DFT results

| compound | space group | system | theory | remark | D(E) averaged from about 0.4 eV below to about 0.4 eV above E_F [states/eV per atom] |
|---|---|---|---|---|---|
| hexagonal Ga1 Rh1 Zr1 | P-62m | substitutional Sc on the Zr site, 11.1% Sc | GGA-PBEsol | doubtful: the cells may differ in a second way, such as a distortion that only some of them made, so their differences needn't come from the stated change | 0.566 |